Calculated properties

| Crystal | System | Functional | Remark | Result |
|---|---|---|---|---|
| polar Pca2_1 ZrO2(001) slab between the Ti faces of two TiN(111) electrodes shorted together | 8 cation planes thick, rock-salt TiN strained to fit the film, abrupt single-domain model, polarization counted from cubic fluorite, with 1/2 O removed and 1/2 N added for each outermost cation at its top interface, polarized away from the top interface, at the interface that the polarization points away from | r2SCAN+rVV10 | not checked against measurements | density of atomic contacts across the interface between film-side Zr and electrode-side Ti 25.0 per nm²; length of the shortest contact between zirconium in the film and titanium in the electrode 2.89 Å; ⟨d⟩ of Zr(film)–Ti(electrode) contacts 3.43 Å |
| polar Pca2_1 Hf0.5Zr0.5O2(001) slab between the Ti faces of two TiN(111) electrodes shorted together | 8 cation planes thick, ordered alloy, rock-salt TiN strained to fit the film, abrupt single-domain model, polarization counted from cubic fluorite, with 1/2 O removed and 1/2 N added for each outermost cation at its top interface, polarized toward the top interface, at the interface that the polarization points toward | r2SCAN+rVV10 | not checked against measurements; the film became distorted at an interface; the film reconstructed here | density of atomic contacts across the interface between film-side Zr and electrode-side Ti 13.9 per nm²; length of the shortest contact between zirconium in the film and titanium in the electrode 2.94 Å; ⟨d⟩ of Zr(film)–Ti(electrode) contacts 3.37 Å; density of atomic contacts across the interface between film-side Hf and electrode-side Ti 11.4 per nm²; length of the shortest contact between hafnium in the film and titanium in the electrode 2.95 Å; ⟨d⟩ of Hf(film)–Ti(electrode) contacts 3.17 Å |